zeolitic SiO2 (framework code ATS, P = 8 bar, T = 300 K), binary CF4/N2, feed y_CF4 = 10%, p_des = 0.02 bar | VASP (rev-vdW-DF2) | working capacity: 0.669 mmol/g
CAN-structured AlPO4 molecular sieve under 8 bar at 380 K, binary Cl2/N2, feed y_Cl2 = 5%, p_des = 0.02 bar | VASP (PBE-D3) | working capacity: 0.616 mmol/g